First-principles data

crystal	space group	case	method	remark	result
bare Ru(0001)	-	band of the bend of CH bonded to two C and Co (the 5th highest in wavenumber of 6 such; 2 modes per cell) at the reacting site after the step CoCp(CO)2 → Co(C5H5)(CO)* + CO*, 1.0 nm² cell	r2SCAN+rVV10	such values missed their lab check in r2SCAN+rVV10; the product may have lower forms	intensity-weighted band centre (harmonic) 921 1/cm; harmonic frequency ω of the deuterated analog (D for H) 738 1/cm
diamond-cubic Ge	Fd-3m	B on Ge's site next to Sb on Ge's site, at the measured lattice, charge 0, C3v symmetry, local vibrational mode: the highest of 2, 2-fold degenerate	DFT-PBEsol	-	harmonic frequency calculated in the 64-atom host supercell with one k-point 561 1/cm
alpha-cristobalite SiO2 (101) surface carrying 4.9 × 10¹⁴ single silanols/cm²	-	band of the bend of OH bonded to Si (the highest in wavenumber of 3 such; one mode per cell) at the reacting site before the step Sn-O-H* + HfCl4 → Sn-O-HfCl3* + HCl (earlier: SnCl4 binds at O-H and loses Cl as HCl, then H2O replaces the grafted group's Cl with OH, releasing HCl (three times)), 1.6 nm² surface cell	rev-vdW-DF2	such values missed their lab check in r2SCAN+rVV10	band position (harmonic approximation) 1083 1/cm
clean Mo(110) surface	-	band of the C-H stretch of CH3 bonded to three Mo (the 3rd highest in wavenumber of 3 such; one mode per cell) at the reacting site after the step InMe3 → InMe2* + Me*, 1.1 nm² surface cell	DFT-PBEsol	such values missed their lab check in r2SCAN+rVV10; the product may have lower forms	band position (harmonic approximation) 2480 1/cm
a-HfO2 (6.7 OH/nm²)	-	band of the bend of OH bonded to two Hf (the 2nd highest in wavenumber of 7 such; one mode per cell) at the reacting site after the step O-HfCl3* + H2O → O-HfCl2(OH)* + HCl (earlier: HfCl4 binds at O-H and loses Cl as HCl), 1.2 nm² surface cell	r2SCAN+rVV10	such values missed their lab check in r2SCAN+rVV10; one small patch, and a learned potential made the glass; the product may have lower forms	band position (harmonic approximation) 933 1/cm; harmonic frequency ω of the deuterated analog (D for H) 672 1/cm
4H-SiC	P63mc	C on Si's site next to Ti on Si's site, 4H polytype, charge -1, C1 symmetry, local vibrational mode: the 4th highest of 5, mostly of atoms other than the defect's C, in a phonon gap	DFT (r2SCAN)	its lab check passed, but had no case like this	harmonic wavenumber ν̃ 684 1/cm
AlN(10-10) with OH and H coadsorbed one per site on all first-layer Al and N atoms respectively	-	gain peak (mostly the O-H stretch of OH bonded to Al) in the infrared difference spectrum (after less before, reacting groups only, field normal to the surface, 20 cm-1 line width) of the step O-H* + MoO2Cl2 → O-MoO2Cl* + HCl, 0.9 nm² surface cell	r2SCAN+rVV10	the product may have lower forms	band position (harmonic approximation) 3829 1/cm
adsorbate-free Si(001)-(2x1)	-	band of the antisymmetric C-H stretch of CH3 bonded to Ge (2 modes per cell) at the reacting site after the step GeH3CH3(g) → GeH2CH3* + H* (at the two atoms of one dimer (bare Si and bare Si)), 2.4 nm² surface cell	rev-vdW-DF2	the product may have lower forms	intensity-weighted band centre (harmonic) 3032 1/cm
H2S-covered zinc-blende ZnS(110) (one molecule per topmost Zn, degree of dissociation into SH and H equal to 1/3)	-	band of the symmetric S-H stretch of hydrogen-bonded SH2 bonded to Zn (one mode per cell) at the reacting site after the step S-H* + MoO2Cl2 → S-MoO2Cl* + HCl, 1.2 nm² surface cell	rev-vdW-DF2	the product may have lower forms	band position (harmonic approximation) 2277 1/cm
(1-102)-oriented α-Al2O3 with a hydroxylated surface (4.1 terminal and 4.1 bridging OH sites/nm²)	-	band of the bend of OH bonded to Al and Hf (the lower in wavenumber of 2 such; one mode per cell) at the reacting site after the step O-H* + HfCl4 → O-HfCl3* + HCl, 1.2 nm² surface cell	DFT-PBEsol	such values missed their lab check in r2SCAN+rVV10; the product may have lower forms	band position (harmonic approximation) 819 1/cm
β-Si3N4(0001) with 6.0 NH2 and 6.0 NH per nm²	-	band of the N-H stretch of hydrogen-bonded NH2 bonded to Si (the lower in wavenumber of 2 such; one mode per cell) at the reacting site after the step N-Hf(NH2)(NMe2)2* + NH3 → N-Hf(NH2)2(NMe2)* + HNMe2 (earlier: Hf(NMe2)4 binds at N-H and loses NMe2 as HNMe2, then NH3 replaces the grafted group's NMe2 with NH2, releasing HNMe2), 1.5 nm² cell	r2SCAN+rVV10	such values missed their lab check in r2SCAN+rVV10; the product may have lower forms	band position (harmonic approximation) 3363 1/cm; harmonic frequency ω of the deuterated analog (D for H) 2441 1/cm
GaN	-	Al_Ga–Be_i pair, charge +2, Cs symmetry, local vibrational mode: the 5th highest of 10 found about its light atoms, in a phonon gap	DFT (r2SCAN)	its lab check passed, but had no case like this; further local modes may be missing	harmonic wavenumber ν̃ 520 1/cm
InP	-	O_P–P_In pair, charge +3, C3v symmetry, local vibrational mode: the highest of 5 found about its light atoms, mainly a stretch of P-O	DFT (r2SCAN)	-	harmonic wavenumber ν̃ 1079 1/cm; harmonic frequency calculated in the 64-atom host supercell with one k-point 1078 1/cm; harmonic vibrational frequency with ¹⁸O substituted for ¹⁶O at the defect O atom 1040 1/cm
cubic Y2O3	Ia-3, No. 206	N_O–Va_Y pair, charge +1, C1 symmetry, local vibrational mode: the highest of 3 found about its light atoms	PBEsol at r2SCAN's lattice	its lab check passed, but had no case like this; the defect has a further local mode, which wasn't calculated	harmonic wavenumber ν̃ 1052 1/cm
a-InGaZnO4 (6.9 OH/nm²)	-	band of the O-H stretch of OH bonded to Ga (one mode per cell) at the reacting site before the step O-H* + SiMe3(NMe2) → O-SiMe3* + HNMe2, 1.2 nm² surface cell	r2SCAN+rVV10	such values missed their lab check in r2SCAN+rVV10; one small patch, and a learned potential made the glass	band position (harmonic approximation) 3814 1/cm; anharmonic vibrational frequency in the Morse approximation 3628 1/cm; harmonic frequency ω of the deuterated analog (D for H) 2776 1/cm
clean Ir(111) surface	-	band of the umbrella of CH3 bonded to Pt (the lower in wavenumber of 2 such; 2 modes per cell) at the reacting site after the step Pt(MeCp)Me3 → C9H15Pt* + H* (Pt(MeCp)Me3 dissociates at a C-H bond of the ring's methyl), 1.0 nm² surface cell	rev-vdW-DF2	such values missed their lab check in r2SCAN+rVV10; the product may have lower forms	intensity-weighted band centre (harmonic) 1198 1/cm
MgO	Fm-3m	interstitial O, charge 0, D3d symmetry, local vibrational mode: the only one, mainly a stretch of O-O	RPBE at r2SCAN's lattice	its lab check passed, but had no case like this	harmonic wavenumber ν̃ 1082 1/cm
clean W(110) surface	-	band of the symmetric W-O stretch of O bonded to three W (one mode per cell) at the reacting site after the step MoO2Cl2 → MoOCl2* + O*, 1.1 nm² surface cell	r2SCAN+rVV10	such values missed their lab check in r2SCAN+rVV10; the product may have lower forms	band position (harmonic approximation) 556 1/cm